Relaxed structures from a DFT study of the ligand transfer F* + Al(C2H5)3 → C2H5* + AlF(C2H5)2, which hands C2H5 to a top Al atom (originally bonded to 6 F) on α-AlF3(01-12) at its sixfold site

They can include metastable forms and reference structures, such as a clean host or a free molecule. Learned potentials proposed many of the starting structures, and made any amorphous part.

A slab (Al49C6F144H15), relaxed in r2SCAN+rVV10 with the first 56 atoms held:
214
Lattice="13.872 0 0 0.5614 13.8607 0 0 0 27.5" pbc="T T F"
F 6.68 0.451 6
F 13.616 0.451 6.001
F 3.353 3.916 6
F 10.285 3.914 6.001
F 6.958 7.379 6.001
F 13.898 7.383 6
F 3.633 10.847 6
F 10.57 10.849 6
F 1.965 0.369 7.363
F 8.901 0.369 7.363
F 3.991 1.794 7.396
F 10.927 1.794 7.397
F 5.574 3.834 7.363
F 12.509 3.834 7.362
F 0.663 5.26 7.395
F 7.6 5.259 7.396
F 2.246 7.3 7.363
F 9.181 7.299 7.362
F 4.272 8.725 7.396
F 11.207 8.725 7.395
F 5.854 10.765 7.363
F 12.791 10.765 7.363
F 0.944 12.19 7.396
F 7.88 12.19 7.396
Al 0.153 0.141 7.579
Al 7.089 0.141 7.579
Al 3.762 3.606 7.579
Al 10.697 3.606 7.58
Al 0.434 7.072 7.579
Al 7.37 7.071 7.579
Al 4.042 10.536 7.579
Al 10.978 10.537 7.579
Al 3.605 0.18 7.966
Al 10.541 0.18 7.967
Al 0.277 3.646 7.966
Al 7.214 3.645 7.967
Al 3.886 7.111 7.966
Al 10.822 7.111 7.965
Al 0.559 10.576 7.966
Al 7.494 10.576 7.966
F 6.93 1.913 8.076
F 13.866 1.913 8.076
F 2.002 3.298 8.083
F 8.938 3.297 8.086
F 3.603 5.378 8.076
F 10.539 5.378 8.075
F 5.611 6.763 8.085
F 12.546 6.763 8.082
F 7.211 8.843 8.075
F 14.147 8.843 8.077
F 2.283 10.227 8.084
F 9.219 10.228 8.083
F 3.883 12.308 8.076
F 10.819 12.308 8.077
F 5.891 13.693 8.084
F 12.827 13.693 8.084
F 4.138 3.344 9.42
F 0.821 6.794 9.414
F 7.744 6.812 9.424
F 4.436 10.268 9.417
F 1.094 13.726 9.43
F 8.019 13.736 9.422
F 11.047 3.363 9.467
F 11.346 10.281 9.458
F 3.282 0.6 9.615
F 10.245 0.57 9.626
F 6.919 4.076 9.618
F 13.852 4.067 9.617
F 3.569 7.543 9.615
F 10.497 7.531 9.608
F 7.197 10.999 9.62
F 14.077 11.047 9.581
F 0.96 8.947 10.807
F 2.419 11.001 10.805
F 5.443 0.597 10.867
F 12.405 0.574 10.896
F 0.68 2 10.903
F 7.593 2.019 10.884
F 2.132 4.072 10.866
F 4.267 5.497 10.886
F 11.21 5.474 10.906
F 5.73 7.547 10.884
F 12.681 7.527 10.852
F 7.878 8.954 10.884
F 4.554 12.413 10.896
F 11.501 12.388 10.929
F 9.065 4.074 10.961
F 9.359 10.995 10.958
Al 0.272 0.273 11.149
Al 7.204 0.283 11.14
Al 3.877 3.749 11.136
Al 0.55 7.204 11.121
Al 7.487 7.212 11.14
Al 4.167 10.678 11.125
Al 0.702 10.674 11.235
Al 11.112 10.663 11.216
Al 3.739 0.291 11.349
Al 10.82 3.734 11.255
Al 4.021 7.222 11.349
Al 10.957 7.194 11.319
Al 10.677 0.267 11.383
Al 0.42 3.742 11.357
Al 7.35 3.751 11.361
Al 7.635 10.683 11.358
F 3.486 2.048 11.615
F 10.422 2.019 11.617
F 5.586 3.429 11.591
F 12.562 3.397 11.605
F 7.081 5.523 11.612
F 14.046 5.52 11.62
F 2.263 6.911 11.62
F 9.202 6.896 11.618
F 3.759 8.99 11.611
F 10.724 8.951 11.611
F 12.866 10.321 11.613
F 5.867 10.358 11.618
F 7.363 12.441 11.611
F 14.351 12.409 11.629
F 2.552 13.805 11.615
F 9.47 13.805 11.605
F 6.839 0.737 12.867
F 13.851 0.66 12.92
F 3.582 4.219 12.872
F 7.179 7.692 12.876
F 14.124 7.757 12.864
F 1.21 10.37 12.943
F 3.802 11.133 12.885
F 0.872 3.45 13.05
F 10.599 4.158 12.988
F 11.385 6.926 13.022
F 10.913 11.044 12.981
F 4.096 0.006 13.08
F 7.662 3.471 13.078
F 4.396 6.98 13.08
F 7.991 10.41 13.076
F 11.648 13.83 13.066
F 9.007 0.676 14.278
F 11.228 2.084 14.297
F 12.748 4.188 14.28
F 0.996 5.657 14.279
F 11.511 9.016 14.326
F 4.228 2.142 14.415
F 7.851 5.639 14.398
F 2.392 7.651 14.434
F 5.999 11.062 14.387
F 8.141 12.555 14.449
Al 7.297 0.439 14.51
F 2.074 0.581 14.458
Al 3.968 3.893 14.526
F 5.7 4.103 14.464
Al 0.671 7.35 14.494
Al 7.578 7.357 14.521
F 9.334 7.615 14.476
F 4.516 9.108 14.451
Al 4.28 10.835 14.52
F 13.074 11.043 14.467
Al 0.33 0.477 14.594
Al 0.906 10.736 14.606
Al 11.24 10.764 14.736
F 1.186 12.49 14.73
Al 11.026 3.818 14.81
Al 11.119 7.307 14.782
Al 3.873 0.41 14.915
Al 10.747 0.458 14.946
Al 0.535 3.929 14.879
Al 7.507 3.866 14.919
Al 4.159 7.334 14.927
Al 7.766 10.807 14.904
F 9.244 3.562 15.019
F 5.658 0.092 15.087
F 2.349 3.574 15.089
F 3.823 5.556 15.117
F 10.773 5.629 15.079
F 5.944 7.041 15.106
F 12.935 7.074 15.109
F 7.42 8.998 15.129
F 0.553 9.074 15.144
F 9.519 10.445 15.067
F 2.589 10.518 15.145
F 11.078 12.471 15.054
F 12.619 0.109 15.178
F 0.251 2.123 15.166
F 7.148 2.061 15.161
F 4.113 12.449 15.152
F 11.458 3.54 16.399
F 0.381 4.511 16.428
F 11.668 10.362 16.434
F 3.571 0.787 16.506
F 7.197 4.323 16.492
F 3.845 7.766 16.505
F 10.897 7.817 16.466
F 7.426 11.187 16.492
C 10.212 0.746 16.805
H 9.338 0.096 16.992
H 9.853 1.768 16.958
H 13.871 8.782 17.69
Al 11.336 9.086 17.705
H 12.107 1.144 17.788
H 12.24 13.288 17.761
C 11.274 0.44 17.868
H 12.965 6.395 17.878
H 8.839 9.429 17.938
H 9.826 11.761 18.036
C 13.071 8.535 18.402
C 9.699 9.644 18.585
C 13.14 7.034 18.747
H 10.884 0.52 18.887
C 9.695 11.145 18.928
H 14.113 6.751 19.156
H 13.311 9.124 19.296
H 8.754 11.455 19.387
H 12.389 6.761 19.493
H 9.53 9.056 19.494
H 10.499 11.407 19.622

A slab (Al49C6F144H15), relaxed in r2SCAN+rVV10 with the first 56 atoms held:
214
Lattice="13.872 0 0 0.5614 13.8607 0 0 0 27.5" pbc="T T F"
F 6.68 0.451 6
F 13.616 0.451 6.001
F 3.353 3.916 6
F 10.285 3.914 6.001
F 6.958 7.379 6.001
F 13.898 7.383 6
F 3.633 10.847 6
F 10.57 10.849 6
F 1.965 0.369 7.363
F 8.901 0.369 7.363
F 3.991 1.794 7.396
F 10.927 1.794 7.397
F 5.574 3.834 7.363
F 12.509 3.834 7.362
F 0.663 5.26 7.395
F 7.6 5.259 7.396
F 2.246 7.3 7.363
F 9.181 7.299 7.362
F 4.272 8.725 7.396
F 11.207 8.725 7.395
F 5.854 10.765 7.363
F 12.791 10.765 7.363
F 0.944 12.19 7.396
F 7.88 12.19 7.396
Al 0.153 0.141 7.579
Al 7.089 0.141 7.579
Al 3.762 3.606 7.579
Al 10.697 3.606 7.58
Al 0.434 7.072 7.579
Al 7.37 7.071 7.579
Al 4.042 10.536 7.579
Al 10.978 10.537 7.579
Al 3.605 0.18 7.966
Al 10.541 0.18 7.967
Al 0.277 3.646 7.966
Al 7.214 3.645 7.967
Al 3.886 7.111 7.966
Al 10.822 7.111 7.965
Al 0.559 10.576 7.966
Al 7.494 10.576 7.966
F 6.93 1.913 8.076
F 13.866 1.913 8.076
F 2.002 3.298 8.083
F 8.938 3.297 8.086
F 3.603 5.378 8.076
F 10.539 5.378 8.075
F 5.611 6.763 8.085
F 12.546 6.763 8.082
F 7.211 8.843 8.075
F 14.147 8.843 8.077
F 2.283 10.227 8.084
F 9.219 10.228 8.083
F 3.883 12.308 8.076
F 10.819 12.308 8.077
F 5.891 13.693 8.084
F 12.827 13.693 8.084
F 4.137 3.344 9.421
F 0.821 6.794 9.414
F 7.743 6.811 9.422
F 4.433 10.27 9.417
F 1.096 13.726 9.431
F 8.013 13.743 9.433
F 11.049 3.362 9.467
F 11.348 10.279 9.456
F 3.289 0.598 9.618
F 10.247 0.572 9.625
F 6.917 4.071 9.617
F 13.849 4.067 9.617
F 3.567 7.544 9.615
F 10.497 7.532 9.607
F 7.192 10.999 9.617
F 14.075 11.048 9.581
F 0.959 8.948 10.806
F 2.416 11.003 10.805
F 5.445 0.6 10.89
F 12.407 0.576 10.892
F 0.679 2.001 10.905
F 7.592 2.017 10.904
F 2.13 4.073 10.863
F 4.266 5.5 10.887
F 11.21 5.473 10.909
F 12.68 7.527 10.852
F 5.728 7.55 10.884
F 7.877 8.952 10.874
F 9.36 10.993 10.95
F 4.553 12.414 10.904
F 11.506 12.387 10.928
F 9.067 4.075 10.952
Al 0.272 0.273 11.15
Al 3.876 3.751 11.136
Al 0.549 7.205 11.12
Al 7.486 7.212 11.136
Al 4.165 10.679 11.125
Al 7.206 0.28 11.166
Al 0.7 10.675 11.234
Al 11.111 10.662 11.212
Al 10.818 3.733 11.254
Al 4.019 7.224 11.35
Al 10.956 7.194 11.317
Al 7.633 10.681 11.35
Al 3.74 0.293 11.358
Al 10.68 0.266 11.38
Al 0.418 3.743 11.355
Al 7.35 3.752 11.357
F 10.423 2.018 11.619
F 3.482 2.051 11.618
F 5.584 3.432 11.593
F 12.561 3.399 11.606
F 7.079 5.525 11.602
F 14.044 5.522 11.619
F 2.262 6.913 11.62
F 9.202 6.896 11.616
F 3.755 8.992 11.611
F 10.723 8.95 11.61
F 12.865 10.32 11.612
F 5.865 10.355 11.615
F 7.362 12.433 11.609
F 14.349 12.41 11.628
F 2.551 13.808 11.619
F 9.479 13.796 11.603
F 6.856 0.705 12.9
F 13.846 0.658 12.924
F 3.573 4.224 12.869
F 7.181 7.686 12.872
F 14.124 7.76 12.863
F 1.201 10.372 12.944
F 3.794 11.134 12.886
F 0.866 3.452 13.048
F 10.597 4.153 12.991
F 11.381 6.929 13.022
F 10.912 11.04 12.978
F 4.09 0.011 13.092
F 7.679 3.498 13.066
F 4.392 6.986 13.084
F 7.993 10.397 13.061
F 11.67 13.833 13.064
F 9.023 0.687 14.228
F 11.229 2.084 14.318
F 12.744 4.192 14.288
F 0.996 5.658 14.269
F 11.516 9.017 14.332
F 4.239 2.152 14.428
F 5.699 4.139 14.43
F 7.865 5.648 14.398
F 2.391 7.652 14.443
F 5.994 11.076 14.368
F 8.146 12.536 14.416
F 2.07 0.58 14.471
Al 3.971 3.902 14.521
Al 0.671 7.349 14.492
Al 7.576 7.361 14.521
F 9.333 7.631 14.489
F 4.515 9.116 14.462
Al 4.277 10.843 14.52
F 13.066 11.038 14.49
Al 7.325 0.427 14.572
Al 0.325 0.481 14.599
Al 0.901 10.737 14.607
Al 11.23 10.76 14.732
F 1.17 12.492 14.731
Al 11.019 3.824 14.814
Al 11.118 7.307 14.779
Al 3.881 0.417 14.925
Al 10.734 0.455 14.926
Al 0.538 3.932 14.875
Al 7.502 3.881 14.899
Al 4.16 7.337 14.932
Al 7.757 10.809 14.879
F 9.239 3.559 15.026
F 11.072 12.47 15.036
F 5.661 0.088 15.108
F 7.116 2.098 15.094
F 2.35 3.577 15.08
F 3.818 5.56 15.124
F 10.763 5.633 15.077
F 5.944 7.038 15.105
F 12.935 7.067 15.104
F 7.391 9.01 15.09
F 0.55 9.073 15.143
F 9.511 10.436 15.058
F 2.583 10.524 15.146
F 12.613 0.123 15.206
F 0.247 2.129 15.164
F 4.112 12.452 15.163
F 11.447 3.556 16.407
F 0.394 4.516 16.426
F 3.565 0.799 16.514
F 7.181 4.322 16.476
F 3.85 7.77 16.511
F 10.919 7.814 16.466
F 11.622 10.376 16.451
F 7.426 11.168 16.477
H 7.926 0.534 16.567
C 10.127 0.699 16.781
H 9.302 12.832 16.843
C 8.78 0.034 17.085
H 10.09 1.753 17.067
H 8.311 8.331 17.292
H 10.863 0.254 17.463
H 13.871 8.791 17.682
Al 11.327 9.08 17.709
H 12.961 6.418 17.937
H 8.463 0.133 18.127
H 9.262 10.42 18.329
C 8.555 8.382 18.358
C 13.074 8.569 18.405
C 9.645 9.435 18.621
H 8.862 7.38 18.666
C 13.135 7.078 18.791
H 7.622 8.615 18.875
H 14.104 6.801 19.212
H 13.32 9.181 19.282
H 12.379 6.828 19.541
H 9.823 9.505 19.701

A slab (Al48C2F143H5), relaxed in r2SCAN+rVV10 with the first 56 atoms held:
198
Lattice="13.872 0 0 0.5614 13.8607 0 0 0 27.5" pbc="T T F"
F 6.68 0.451 6
F 13.616 0.451 6.001
F 3.353 3.916 6
F 10.285 3.914 6.001
F 6.958 7.379 6.001
F 13.898 7.383 6
F 3.633 10.847 6
F 10.57 10.849 6
F 1.965 0.369 7.363
F 8.901 0.369 7.363
F 3.991 1.794 7.396
F 10.927 1.794 7.397
F 5.574 3.834 7.363
F 12.509 3.834 7.362
F 0.663 5.26 7.395
F 7.6 5.259 7.396
F 2.246 7.3 7.363
F 9.181 7.299 7.362
F 4.272 8.725 7.396
F 11.207 8.725 7.395
F 5.854 10.765 7.363
F 12.791 10.765 7.363
F 0.944 12.19 7.396
F 7.88 12.19 7.396
Al 0.153 0.141 7.579
Al 7.089 0.141 7.579
Al 3.762 3.606 7.579
Al 10.697 3.606 7.58
Al 0.434 7.072 7.579
Al 7.37 7.071 7.579
Al 4.042 10.536 7.579
Al 10.978 10.537 7.579
Al 3.605 0.18 7.966
Al 10.541 0.18 7.967
Al 0.277 3.646 7.966
Al 7.214 3.645 7.967
Al 3.886 7.111 7.966
Al 10.822 7.111 7.965
Al 0.559 10.576 7.966
Al 7.494 10.576 7.966
F 6.93 1.913 8.076
F 13.866 1.913 8.076
F 2.002 3.298 8.083
F 8.938 3.297 8.086
F 3.603 5.378 8.076
F 10.539 5.378 8.075
F 5.611 6.763 8.085
F 12.546 6.763 8.082
F 7.211 8.843 8.075
F 14.147 8.843 8.077
F 2.283 10.227 8.084
F 9.219 10.228 8.083
F 3.883 12.308 8.076
F 10.819 12.308 8.077
F 5.891 13.693 8.084
F 12.827 13.693 8.084
F 4.138 3.341 9.42
F 0.817 6.803 9.42
F 7.745 6.812 9.423
F 4.426 10.271 9.424
F 11.364 10.263 9.419
F 1.094 13.724 9.431
F 8.014 13.739 9.433
F 11.052 3.367 9.469
F 3.291 0.592 9.62
F 10.246 0.587 9.621
F 6.918 4.069 9.617
F 13.852 4.067 9.616
F 3.569 7.544 9.615
F 10.514 7.525 9.617
F 7.178 10.993 9.617
F 14.078 11.044 9.584
F 0.951 8.955 10.828
F 2.409 10.996 10.84
F 5.448 0.59 10.894
F 12.408 0.579 10.897
F 0.682 1.998 10.9
F 7.596 2.011 10.905
F 2.133 4.069 10.862
F 9.07 4.071 10.945
F 4.269 5.494 10.883
F 11.216 5.481 10.935
F 5.729 7.547 10.878
F 12.682 7.538 10.873
F 7.878 8.952 10.877
F 9.352 10.996 10.894
F 4.55 12.406 10.91
F 11.509 12.394 10.866
Al 0.275 0.276 11.149
Al 3.878 3.746 11.136
Al 0.549 7.204 11.132
Al 7.486 7.209 11.14
Al 4.166 10.672 11.136
Al 11.102 10.67 11.13
Al 7.209 0.275 11.167
Al 0.69 10.679 11.246
Al 10.821 3.737 11.258
Al 3.742 0.287 11.36
Al 10.682 0.268 11.373
Al 0.421 3.742 11.356
Al 7.354 3.749 11.356
Al 4.024 7.216 11.35
Al 10.96 7.203 11.353
Al 7.634 10.675 11.35
F 3.486 2.044 11.618
F 10.426 2.014 11.624
F 5.588 3.426 11.589
F 12.563 3.394 11.602
F 7.082 5.522 11.602
F 14.046 5.518 11.621
F 2.266 6.909 11.616
F 9.201 6.904 11.618
F 3.759 8.986 11.616
F 10.716 8.98 11.596
F 12.84 10.342 11.608
F 5.869 10.352 11.63
F 7.371 12.424 11.612
F 14.339 12.414 11.626
F 2.551 13.803 11.619
F 9.486 13.784 11.597
F 6.868 0.689 12.901
F 13.849 0.653 12.926
F 3.577 4.216 12.868
F 7.165 7.689 12.871
F 14.145 7.757 12.875
F 3.792 11.123 12.897
F 10.871 11.129 12.883
F 0.872 3.434 13.043
F 10.594 4.148 12.987
F 1.11 10.394 12.987
F 4.091 0 13.094
F 7.688 3.495 13.062
F 4.399 6.974 13.081
F 11.385 6.995 13.057
F 8.039 10.393 13.066
F 11.665 13.791 13.062
F 9.036 0.656 14.222
F 11.224 2.079 14.29
F 12.752 4.176 14.276
F 1.008 5.636 14.257
F 11.549 9.101 14.338
F 4.241 2.136 14.424
F 5.703 4.122 14.416
F 7.864 5.642 14.409
F 2.4 7.629 14.445
F 9.333 7.636 14.401
F 6.011 11.049 14.366
F 8.166 12.518 14.41
F 2.07 0.545 14.481
Al 3.978 3.889 14.52
Al 0.676 7.323 14.504
Al 7.599 7.361 14.515
F 4.513 9.106 14.458
Al 4.289 10.829 14.526
Al 11.187 10.791 14.542
Al 7.335 0.412 14.575
Al 0.325 0.475 14.601
Al 0.894 10.713 14.67
F 1.136 12.472 14.737
Al 11.023 3.835 14.81
F 13.023 10.994 14.756
Al 3.891 0.404 14.927
Al 10.741 0.475 14.93
Al 0.541 3.923 14.872
Al 7.507 3.874 14.899
Al 4.17 7.323 14.933
Al 11.104 7.333 14.884
Al 7.772 10.796 14.896
F 9.242 3.548 15.027
F 5.672 0.069 15.103
F 7.127 2.085 15.077
F 2.357 3.562 15.075
F 3.834 5.547 15.126
F 10.764 5.622 15.059
F 5.958 7.05 15.099
F 12.947 7.064 15.101
F 7.436 9.008 15.12
F 9.571 10.457 15.111
F 11.1 12.421 15.097
F 12.604 0.123 15.198
F 0.256 2.117 15.167
F 0.581 9.046 15.185
F 2.588 10.525 15.159
F 4.132 12.437 15.17
F 11.462 3.508 16.387
F 0.403 4.506 16.42
F 10.876 7.906 16.435
F 3.579 0.785 16.515
F 7.162 4.291 16.476
F 3.862 7.763 16.509
F 7.439 11.191 16.479
H 7.918 0.551 16.555
C 10.119 0.696 16.779
H 9.276 12.839 16.844
C 8.765 0.043 17.076
H 10.088 1.751 17.06
H 10.847 0.25 17.468
H 8.445 0.152 18.116
